First-principles data

At the DFT (PBE) level, rhombohedral Re3ScCdN6 [R3] shows a D_calc of 10.39 g/cm3, an energy above the convex hull of competing phases of 206 meV atom⁻¹, an atomisation energy per atom of 5.62 eV per atom and a total DOS at the Fermi energy of 0.27 per eV per atom.

At the r2SCAN+rVV10 level, orthorhombic Fe2Cu2S3 [Cmcm] shows a D_calc of 4.13 g/cm3 and an atomisation energy per atom of 4.24 eV per atom.

At the DFT (PBE) level, MgMnF4 [Cmc21] shows a D_calc of 3.21 g/cm3, an energy above the convex hull of competing phases of 95 meV atom⁻¹ and an atomisation energy per atom of 4.50 eV per atom.

According to r2SCAN+rVV10, tetragonal V2CuAgSe4 [I-4] has a D_calc of 5.30 g/cm3, an energy above the convex hull of competing phases of 188 meV atom⁻¹ and an atomisation energy per atom of 4.03 eV per atom.

At the r2SCAN meta-GGA level, trigonal Mg2GeTeBr4 [P-3m1] shows a D_calc of 4.09 g/cm3, an energy above the convex hull of competing phases of 8 meV atom⁻¹ and an atomisation energy per atom of 3.16 eV per atom.

According to r2SCAN meta-GGA, monoclinic KSbSe2 [C2/c] has a D_calc of 3.95 g/cm3, an energy above the convex hull of competing phases of -22 meV atom⁻¹ and an atomisation energy per atom of 2.94 eV per atom.

At the r2SCAN+U+rVV10 level, NbNCl2 [Cmcm] shows a D_calc of 2.80 g/cm3.

At the r2SCAN meta-GGA level, orthorhombic NaIO2F2 [Cmcm] shows a D_calc of 3.92 g/cm3, an energy above the convex hull of competing phases of -68 meV atom⁻¹ and an atomisation energy per atom of 3.13 eV per atom.

At the r2SCAN+rVV10 level, monoclinic PtNi4O6 [P2/m] shows a D_calc of 7.96 g/cm3, an energy above the convex hull of competing phases of 177 meV atom⁻¹ and an atomisation energy per atom of 4.81 eV per atom.

At the r2SCAN meta-GGA level, cubic In2BaO4 [Fd-3m] shows a D_calc of 6.36 g/cm3, an energy above the convex hull of competing phases of 65 meV atom⁻¹ and an atomisation energy per atom of 4.71 eV per atom.

According to r2SCAN meta-GGA, monoclinic Y2TlRb3O6 [C2/m] has a D_calc of 5.97 g/cm3, an energy above the convex hull of competing phases of 22 meV atom⁻¹ and an atomisation energy per atom of 4.79 eV per atom.

At the r2SCAN+U level, tetragonal CoLiF4 [I41md] shows a D_calc of 3.74 g/cm3 and an energy above the convex hull of competing phases of 22 meV atom⁻¹.

According to r2SCAN meta-GGA, hexagonal BaAg3S2F [P-6m2] has a D_calc of 5.85 g/cm3, an energy above the convex hull of competing phases of 31 meV atom⁻¹ and an atomisation energy per atom of 3.81 eV per atom.

According to r2SCAN+U, orthorhombic CrAlCa2O5 [Ima2] has a D_calc of 3.75 g/cm3.

According to r2SCAN meta-GGA, tetragonal YLa5Ge2N2 [P4mm] has a D_calc of 6.61 g/cm3, an energy above the convex hull of competing phases of 191 meV atom⁻¹, an atomisation energy per atom of 5.08 eV per atom and a total DOS at the Fermi energy of 0.50 per eV per atom.

At the r2SCAN+D4 level, monoclinic BPH3F5 [P21/m] shows a D_calc of 2.18 g/cm3.

According to r2SCAN+D4, orthorhombic BOF [Pnma] has a D_calc of 2.39 g/cm3 and an energy above the convex hull of competing phases of 12 meV atom⁻¹.

According to r2SCAN meta-GGA, half-Heusler IrTiSb has a D_calc of 10.40 g/cm3, an energy above the convex hull of competing phases of -234 meV atom⁻¹ and an atomisation energy per atom of 5.72 eV per atom.

At the r2SCAN meta-GGA level, Na3BO3 [Pmmn] shows a D_calc of 2.53 g/cm3, an energy above the convex hull of competing phases of 35 meV atom⁻¹ and an atomisation energy per atom of 4.67 eV per atom.

At the DFT (PBE) level, tetragonal Co2CrNbSb2 [I-42d] shows a D_calc of 8.08 g/cm3, an atomisation energy per atom of 4.59 eV per atom and a total DOS at the Fermi energy of 0.58 per eV per atom.

At the r2SCAN+D3 level, triclinic I2O5 [P-1] shows a D_calc of 5.21 g/cm3. When I2O5 (P21/c) is measured, the density is 4.98 g/cm³ (298 K).

At the r2SCAN meta-GGA level, YZrO2N [C2/c] shows a D_calc of 5.39 g/cm3, an energy above the convex hull of competing phases of 60 meV atom⁻¹ and an atomisation energy per atom of 7.16 eV per atom.

At the DFT (PBE) level, rhombohedral AlLaO3 [R-3c] shows a D_calc of 6.36 g/cm3, an energy above the convex hull of competing phases of -21 meV atom⁻¹ and an atomisation energy per atom of 6.68 eV per atom. Experiment gives AlLaO3 (R-3c) a density of 6.51 g/cm³ (rhombohedral perovskite).

At the r2SCAN meta-GGA level, orthorhombic Au2O3 [Fdd2] shows a D_calc of 11.08 g/cm3, an energy above the convex hull of competing phases of -46 meV atom⁻¹ and an atomisation energy per atom of 3.22 eV per atom. In the lab, it shows a density of 10.61 g/cm³.